TaPt$_{5}$ (C2/m) | r2SCAN | elastic stiffness C44 144 GPa | elastic stiffness C55 88.5 GPa | elastic stiffness C66 119 GPa | elastic stiffness C15 11.2 GPa | elastic stiffness C25 0.4 GPa | elastic stiffness C35 -21.7 GPa
CaNiGa$_{3}$ (I4mm) | r2SCAN | elastic stiffness C11 132 GPa | elastic stiffness C12 27.0 GPa | elastic stiffness C13 68.8 GPa | elastic stiffness C33 124 GPa | elastic stiffness C44 36.6 GPa | elastic stiffness C66 32.0 GPa
CsCu3O2 (P-3m1) | r2SCAN | elastic stiffness C11 44.0 GPa | elastic stiffness C12 19.1 GPa | elastic stiffness C13 11.8 GPa | elastic stiffness C33 26.2 GPa | elastic stiffness C44 7.7 GPa | elastic stiffness C14 0.7 GPa
Ta$_{4}$Ir$_{5}$Sb$_{5}$ (I-4) | r2SCAN | elastic stiffness C16 -10.8 GPa
CaCuCrTe$_{3}$ (P2$_{1}$/m) | r2SCAN+rVV10 | elastic stiffness C11 53.1 GPa | elastic stiffness C12 27.7 GPa | elastic stiffness C13 41.2 GPa | elastic stiffness C22 110 GPa | elastic stiffness C23 30.5 GPa | elastic stiffness C33 77.0 GPa
LaPdSb3 (Pbcm) | r2SCAN+rVV10 | elastic stiffness C44 33.6 GPa | elastic stiffness C55 38.1 GPa | elastic stiffness C66 35.0 GPa
Ba2MgAsP (Cmc21) | r2SCAN+rVV10 | elastic stiffness C44 23.1 GPa | elastic stiffness C55 31.1 GPa | elastic stiffness C66 28.0 GPa
BaLaAuO3 (Cmcm) | r2SCAN (remark: elastically unstable) | elastic stiffness C44 -7.5 GPa | elastic stiffness C55 28.5 GPa | elastic stiffness C66 23.6 GPa